According to r2SCAN+rVV10, CsRb2Ag2Cl7 (space group No. 139) has a minimum Ag–Cl interatomic distance of 2.54 Å, a minimum Rb–Cl interatomic distance of 3.23 Å and a minimum Cs–Cl interatomic distance of 3.56 Å.
At the r2SCAN level, TiNb2Pd (space group No. 216) shows a nearest-neighbour spacing d(Nb–Nb) of 2.78 Å, a minimum Ti–Nb interatomic distance of 2.78 Å and a minimum Ti–Pd interatomic distance of 2.78 Å.
At the r2SCAN level, Sc6SnP2S3 (space group No. 12) shows a minimum Sc–S interatomic distance of 2.58 Å, a minimum Sc–P interatomic distance of 2.60 Å and a minimum Sc–Sn interatomic distance of 2.80 Å.
According to r2SCAN+rVV10, RhVSe4 (space group No. 2) has a minimum Rh–Se interatomic distance of 2.48 Å and a minimum V–Se interatomic distance of 2.49 Å.